First-principles data

| compound | symmetry | functional | heat of formation [eV per atom] |
|---|---|---|---|
| CaCuF₄ | I4/mcm | r2SCAN | -3.1 |
| Mo₃SeF₂₄ | Fm3̄m | r²SCAN+D3 | -2.4 |
| Co2Ni2Ga3 | R3 | r2SCAN | -0.3 |
| HgSb₂ | P3̄m1 | r²SCAN+rVV10 | 0.0 |